Within PBEsol, Ti3Hf4N7 (R3m, no. 160) is found to have an average DOS within approximately ±0.4 eV of the Fermi level of 0.352 states/eV per atom.